Computed values

Formula & Space group & Case & Method & Volume per atom [Å³/atom] \\
\hline
monoclinic AlIn5As6 & Cm, #8 & -2% uniaxial strain along [010] & MACE-MPA-0 (machine-learned potential) & 28.3 \\
wurtzite boron antimonide & - & - & AM05 & 18.2 \\